Computed values

crystal; symmetry; case; expt.; theory; remark; work function [eV]
NbAs₂; C2/m; (100) face, 16.4 Å film; -; PBE; -; 4.72
Ti; Fm-3m; (001) surface, 10.1 Å film; Ti (P63/mmc): work function = 4.33 eV (clean surface in vacuum); r2SCAN; -; 3.97
TiZrN; Pmn2₁; (100) face, 4.8 Å film; -; LDA; -; 3.60
HfZrCN; Pmn21; (100) surface, 6.4 Å film; -; PBE; -; 3.55
CaF2-type CoSi₂; -; (111) face, 12.3 Å film; CoSi2 (Fm-3m): work function = 4.4 eV (approximate mid-value of reported values); PBEsol; -; 5.06
WTaN₂; P-6m2; (11-20) face, 8.7 Å film; -; PBE; -; 4.08
WGeSi; -; slab cut parallel to the (110) plane, about 12 Å thick; -; PBEsol; -; 4.45
InAg₂; R3m; (11-20) face, 7.6 Å film; -; PBE; -; 4.01
Pb₄AuCo; I422; (100) face, 6.9 Å film; -; LDA; -; 3.87
Al₂GaInSb₄; Cm; (010) face, 6.6 Å film; -; PBEsol; doubtful; 4.77
Ir2Ni; -; (0001) film, about 13 Å thick ({111} on the underlying cubic axes), with Rh for the outermost Ir; -; PBE; -; 5.20
hexagonal MoP; -; (11-20) face, 11.2 Å film; -; PBE; -; 4.69